First-principles data

When AgGa3Al4 in Imm2 is calculated with DFT-r2SCAN, the interband contribution to ε_2 at 3 eV is 7.5 and the interband contribution to ε_2 at 5 eV is 1.8. When monoclinic Au2GaSr2 in C2/m is calculated with DFT-r2SCAN, the interband contribution to ε_2 at 0.5 eV is 75, the interband contribution to ε_2 at 0.75 eV is 42, the interband contribution to ε_2 at 1 eV is 29, the interband contribution to ε_2 at 1.25 eV is 19, the interband contribution to ε_2 at 1.5 eV is 16 and the interband contribution to ε_2 at 2 eV is 13. When VSeS in R-3m is calculated with r2SCAN+rVV10, the interband contribution to ε_2 at 3 eV is 7.2 and the interband contribution to ε_2 at 5 eV is 8.1. When cubic IrPY in P213 is calculated with DFT-r2SCAN, the interband contribution to ε_2 at 0.5 eV is 42, the interband contribution to ε_2 at 0.75 eV is 32, the interband contribution to ε_2 at 1 eV is 23, the interband contribution to ε_2 at 1.25 eV is 21, the interband contribution to ε_2 at 1.5 eV is 16 and the interband contribution to ε_2 at 2 eV is 21. We ran DFT-r2SCAN on tetragonal Ir2MoV in P4/mmm and found that its interband contribution to ε_2 at 0.5 eV is 33, its interband contribution to ε_2 at 0.75 eV is 20, its interband contribution to ε_2 at 1 eV is 25, its interband contribution to ε_2 at 1.25 eV is 37, its interband contribution to ε_2 at 1.5 eV is 33 and its interband contribution to ε_2 at 2 eV is 35. We ran DFT-r2SCAN on hexagonal AsGa2Pd6 in P-62m and found that its interband contribution to ε_2 at 0.5 eV is 53, its interband contribution to ε_2 at 0.75 eV is 32, its interband contribution to ε_2 at 1 eV is 19, its interband contribution to ε_2 at 1.25 eV is 15, its interband contribution to ε_2 at 1.5 eV is 17 and its interband contribution to ε_2 at 2 eV is 29. We ran DFT-r2SCAN on tetragonal LaOsSi in P4/nmm and found that its interband contribution to ε_2 at 0.5 eV is 19, its interband contribution to ε_2 at 0.75 eV is 13, its interband contribution to ε_2 at 1 eV is 22, its interband contribution to ε_2 at 1.25 eV is 22, its interband contribution to ε_2 at 1.5 eV is 13 and its interband contribution to ε_2 at 2 eV is 14. We ran DFT-r2SCAN on Ni2TeSe in Amm2 and found that its interband contribution to ε_2 at 3 eV is 7.0 and its interband contribution to ε_2 at 5 eV is 7.7. When tetragonal Al2LaPt2 in I4/mmm is calculated with DFT-r2SCAN, the interband contribution to ε_2 at 0.5 eV is 66, the interband contribution to ε_2 at 0.75 eV is 36, the interband contribution to ε_2 at 1 eV is 24, the interband contribution to ε_2 at 1.25 eV is 22, the interband contribution to ε_2 at 1.5 eV is 24 and the interband contribution to ε_2 at 2 eV is 9.5. We ran r2SCAN+rVV10 on tetragonal AsBiCa4N in I4mm and found that its interband contribution to ε_2 at 3 eV is 2.2 and its interband contribution to ε_2 at 5 eV is 9.4. We ran DFT-r2SCAN on orthorhombic NbPdTa6 in Cmmm and found that its interband contribution to ε_2 at 3 eV is 13 and its interband contribution to ε_2 at 5 eV is 14. We ran DFT-r2SCAN on tetragonal La2MgNi3Sn4 in P-4m2 and found that its interband contribution to ε_2 at 0.5 eV is 41, its interband contribution to ε_2 at 0.75 eV is 29, its interband contribution to ε_2 at 1 eV is 19, its interband contribution to ε_2 at 1.25 eV is 16, its interband contribution to ε_2 at 1.5 eV is 17 and its interband contribution to ε_2 at 2 eV is 15. We ran DFT-r2SCAN on trigonal Au6GaLa2 in P-3m1 and found that its interband contribution to ε_2 at 3 eV is 5.4 and its interband contribution to ε_2 at 5 eV is 7.6. When YPd2P2 in I4/mmm is calculated with DFT-r2SCAN, the interband contribution to ε_2 at 3 eV is 12 and the interband contribution to ε_2 at 5 eV is 6.8. When tetragonal AuCu4Zn8 in I4/mmm is calculated with DFT-r2SCAN, the interband contribution to ε_2 at 3 eV is 9.7 and the interband contribution to ε_2 at 5 eV is 5.0. We ran DFT-r2SCAN on tetragonal PV3 in I-4 and found that its interband contribution to ε_2 at 0.5 eV is 100, its interband contribution to ε_2 at 0.75 eV is 72, its interband contribution to ε_2 at 1 eV is 49, its interband contribution to ε_2 at 1.25 eV is 42, its interband contribution to ε_2 at 1.5 eV is 36 and its interband contribution to ε_2 at 2 eV is 31.